DFT results

When a (010) slab of Hf3Ni2Si4 (C2/m, no. 12) (thickness t = 7.8 Å) is calculated with r2SCAN, the γ_surf is 2.0 J m⁻².
We ran r²SCAN+rVV10 on a (001) slab of Gd2S3-type Y2O3 (thickness t = 12.8 Å) and found that its γ_surf is 2.3 J m⁻². When Y2O3 (cubic, Ia-3) is measured, the mean surface energy is 1.66 J/m² (surface enthalpy).
When a (11-20) slab of CdZn3Se3Te (P3m1, no. 156) (thickness t = 10.3 Å) is calculated with LDA (remark: doubtful: it includes the strain energy of another functional's geometry), the γ_surf is 0.3 J m⁻².
When a (001) slab of fcc Al (thickness t = 8.0 Å) is calculated with PBEsol, the γ_surf is 1.1 J m⁻². Experiment gives Al (Fm-3m) a mean surface energy of 0.98 J/m².
We ran vdW-DF3-opt1 on a (10-10) slab of ZrRh3Ge2 (P6_3/mmc, no. 194) (thickness t = 7.3 Å) and found that its γ_surf is 2.1 J m⁻².
We ran HSE06 on a (0001) slab of Fe3Si (P6_3/mmc, no. 194) (thickness t = 8.1 Å) (remark: doubtful: it includes the strain energy of another functional's geometry) and found that its γ_surf is 1.6 J m⁻².
When the (001) surface of Mn3P (Cmcm) (6.9 Å film) is calculated with HSE06 (remark: not the ground state; doubtful: it includes the strain energy of another functional's geometry), the γ_surf is 0.5 J m⁻².
We ran r2SCAN on a (101) slab of Mg2Y3Sc (P4/mmm, no. 123) (thickness t = 7.0 Å) (remark: doubtful: the cells may differ in a second way, such as a distortion that only some of them made, so their differences needn't come from the stated change) and found that its γ_surf is 1.1 J m⁻².
We ran vdW-DF3-opt2 on a (110) slab of Y5PtAu4 (P4/mmm, no. 123) (thickness t = 7.5 Å) (remark: doubtful: it includes the strain energy of another functional's geometry) and found that its γ_surf is 1.2 J m⁻².
We ran optPBE-vdW on a (010) slab of Y3Ni2Si2 (Immm, no. 71) (thickness t = 6.1 Å) (remark: doubtful: it includes the strain energy of another functional's geometry) and found that its γ_surf is 1.6 J m⁻².
When a (11-20) slab of Hf4AlC2Se (P-6m2, no. 187) (thickness t = 6.6 Å) is calculated with LDA (remark: doubtful: it includes the strain energy of another functional's geometry), the γ_surf is 2.6 J m⁻².
We ran PBEsol on a (010) slab of GaAlBAs3 (Cm, no. 8) (thickness t = 3.8 Å) and found that its γ_surf is 0.6 J m⁻².
When the (001) surface of Sc2O (I41/amd) (12.0 Å film) is calculated with r²SCAN+D3(BJ)-ATM, the γ_surf is 1.4 J m⁻².
We ran r²SCAN+D3(BJ)-ATM+SOC on a (100) slab of Au2Cu2SnSb (I4mm, no. 107) (thickness t = 8.3 Å) and found that its γ_surf is 1.0 J m⁻².
When a (10-10) slab of MnCoGe (P-62m, no. 189) (thickness t = 21.0 Å) is calculated with MACE-MPA-0 (machine-learned potential), the γ_surf is 1.7 J m⁻².
When a (10-10) slab of C14 TiCr2 (thickness t = 12.5 Å) is calculated with HSE06 (remark: doubtful: it includes the strain energy of another functional's geometry), the γ_surf is 3.2 J m⁻².